Simulation summary

According to r2SCAN meta-GGA, MgZrIn$_{6}$ intermetallic in #123 has an average Bader charge of Mg of 1.48 e, an average Bader charge of Zr of 1.15 e and an average Bader charge of In of -0.44 e. According to r2SCAN meta-GGA, Sc2HfGa in P4/mmm has an ε″ (interband, 0.5 eV) of 52, an ε″ (interband, 0.75 eV) of 38, an ε″ (interband, 1 eV) of 33, an ε″ (interband, 1.25 eV) of 25, an ε″ (interband, 1.5 eV) of 22 and an ε″ (interband, 2 eV) of 17. According to r2SCAN meta-GGA, Ta$_{2}$IrPd intermetallic in #123 has a lightness in the CIE L*a*b* color space of 80, a CIELAB a* of 0.00, a CIELAB b* of 2 and a chroma (C*$_{ab}$) of 2. According to r2SCAN+rVV10, calcium cadmium selenide (Ca$_{3}$CdSe$_{4}$) in #123 has an average volume per atom of 25.0 Å³/atom.